| compound | symmetry | case | method | result |
|---|---|---|---|---|
| PbGa4Si | R3m | +2% uniaxial strain along [0001] | RPBE | density of states N(E) averaged over approximately EF ± 0.2 eV 0.426 states/eV per atom |
| NiCuSe2S2 | P2/m | +1.5% uniaxial strain along [001] | DFT-PBEsol | density of states N(E) averaged over approximately EF ± 0.2 eV 0.544 states/eV per atom; E_strained − E_unstrained 0.699 meV atom⁻¹; uniaxial normal stress (compression negative) 0.947 GPa |
| TaNbCSi | Pmm2 | on the lattice of NbWCSi | DFT-PBEsol | density of states N(E) averaged over approximately EF ± 0.2 eV 0.457 states/eV per atom; avg. Fermi velocity vF 2.842 10⁵ m/s |
| NiRu3 | P-6m2 | +1% biaxial strain in the (0001) plane | DFT-PBEsol | density of states N(E) averaged over approximately EF ± 0.2 eV 0.966 states/eV per atom; avg. Fermi velocity vF 4.160 10⁵ m/s; E_strained − E_unstrained 4.899 meV atom⁻¹; mean in-plane stress σ∥ (positive = tensile) 6.221 GPa |